Simulation summary

Calculations on MgZnSnHgTe4 (space group C2) with PBEsol yield a mixing enthalpy with respect to I-42m MgZnHg2Te4 and I-42m MgZnSn2Te4 of 11.52 meV/atom.
With HSE06, we obtain for Mg2Zn2Sn3HgTe8 (space group C2) (remark: doubtful: it includes the strain energy of another functional's geometry) a mixing enthalpy with respect to I-42m MgZnHg2Te4 and I-42m MgZnSn2Te4 of 9.735 meV/atom.